{"formula": "the reaction CH3C(CH)C(CH2)CH3* → CH3C(CH)C(CH)CH3* + H* on Al/Ru-terminated RuAl(110)", "xc": "rev-vdW-DF2", "transition-state C–H bond length for the bond being broken [Å]": 1.62, "ν‡ (magnitude of the imaginary frequency, fixed slab) [cm-1]": 832, "net charge on the adsorbate at the saddle point (Bader partitioning) [e]": -1.15, "zero-point energy correction to the forward activation energy [eV]": -0.15}
{"formula": "elementary step cyclo[C(CH2CH3)CH2CH2CH2CH]* → cyclo[C(CH2CH3)CH2CH2CHCH]* + H* on the Rh(100) surface", "xc": "rev-vdW-DF2", "transition-state C–H bond length for the bond being broken [Å]": 1.41, "ν‡ (magnitude of the imaginary frequency, fixed slab) [cm-1]": 642, "net charge on the adsorbate at the saddle point (Bader partitioning) [e]": -0.04, "zero-point energy correction to the forward activation energy [eV]": -0.12}
{"formula": "reaction Ir(MeCp)(cod)* → Ir(cyclo[C(CH2)CHCHCHCH])(cod)* + H* on Ir(211) precovered with 7.7 CO per nm²", "case": "1.82 nm² cell, cod: 1,5-cyclooctadiene", "xc": "rev-vdW-DF2", "transition-state C–H bond length for the bond being broken [Å]": 1.43, "ν‡ (magnitude of the imaginary frequency, fixed slab) [cm-1]": 487, "net charge on the adsorbate at the saddle point (Bader partitioning) [e]": 0.53, "zero-point energy correction to the forward activation energy [eV]": -0.11}
{"formula": "decomposition step of surface-bound cyclic CH2CH2CH2CH2CHCH to cyclic CH2CH2CH2CHCHCH plus adsorbed H on Si/Ti-terminated Ti5Si3(0001)", "xc": "rev-vdW-DF2", "remark": "the program warned about an electronic state", "transition-state C–H bond length for the bond being broken [Å]": 1.73, "ν‡ (magnitude of the imaginary frequency, fixed slab) [cm-1]": 845, "net charge on the adsorbate at the saddle point (Bader partitioning) [e]": -0.99, "zero-point energy correction to the forward activation energy [eV]": -0.17}
{"formula": "decomposition of chemisorbed or physisorbed CHCH2NH2 to surface-bound CCH2NH2 and H on Co/Si-terminated CoSi2(110)", "xc": "rev-vdW-DF2", "remark": "a much lower path may exist", "transition-state C–H bond length for the bond being broken [Å]": 1.59, "ν‡ (magnitude of the imaginary frequency, fixed slab) [cm-1]": 666, "net charge on the adsorbate at the saddle point (Bader partitioning) [e]": -1.26, "zero-point energy correction to the forward activation energy [eV]": -0.16}
{"formula": "reaction Mo(PhMe)2* → Mo(cyclo[C(CH2)CHCHCHCHCH])(PhMe)* + H* on Mo(110) precovered with 9.1 CO per nm²", "case": "surface cell area 1.75 nm²", "xc": "rev-vdW-DF2", "transition-state C–H bond length for the bond being broken [Å]": 1.53, "ν‡ (magnitude of the imaginary frequency, fixed slab) [cm-1]": 902, "net charge on the adsorbate at the saddle point (Bader partitioning) [e]": -0.16, "zero-point energy correction to the forward activation energy [eV]": -0.14}
{"formula": "reaction Ru(dmpd)2* → Ru(CH3C(CH)CHC(CH2)CH3)(dmpd)* + H* on Ru(0001) precovered with 5.0 H per nm²", "case": "1.59 nm² cell, dmpd: 2,4-dimethylpentadienyl", "xc": "rev-vdW-DF2", "remark": "the search may have missed a lower arrangement of the layer", "transition-state C–H bond length for the bond being broken [Å]": 1.56, "ν‡ (magnitude of the imaginary frequency, fixed slab) [cm-1]": 734, "net charge on the adsorbate at the saddle point (Bader partitioning) [e]": -0.17, "zero-point energy correction to the forward activation energy [eV]": -0.15}
{"formula": "CH3CH(CH3)NCHCH3(a) → CH3CH(CH3)NCCH3(a) + H(a) on the Al-terminated (100) face of NiAl", "xc": "rev-vdW-DF2", "transition-state C–H bond length for the bond being broken [Å]": 1.50, "ν‡ (magnitude of the imaginary frequency, fixed slab) [cm-1]": 702, "net charge on the adsorbate at the saddle point (Bader partitioning) [e]": -1.58, "zero-point energy correction to the forward activation energy [eV]": -0.15}
{"formula": "cleavage of H from cyclo[CH2CH2CH2CH2CH2CH2CH2CH]*, yielding cyclo[CH2CH2CH2CH2CH2CH2CHCH]* and H*, on the (101) facet of Al/Cu-terminated θ-CuAl2", "xc": "rev-vdW-DF2", "transition-state C–H bond length for the bond being broken [Å]": 1.73, "ν‡ (magnitude of the imaginary frequency, fixed slab) [cm-1]": 727, "net charge on the adsorbate at the saddle point (Bader partitioning) [e]": -0.77, "zero-point energy correction to the forward activation energy [eV]": -0.18}
{"formula": "adsorbed CH3CHCHC → adsorbed CH2CHCHC + adsorbed H on η2-CuAl(001) with Al/Cu termination, lattice axes labelled so that b < c < a", "xc": "rev-vdW-DF2", "transition-state C–H bond length for the bond being broken [Å]": 1.78, "ν‡ (magnitude of the imaginary frequency, fixed slab) [cm-1]": 536, "net charge on the adsorbate at the saddle point (Bader partitioning) [e]": -2.02, "zero-point energy correction to the forward activation energy [eV]": -0.15}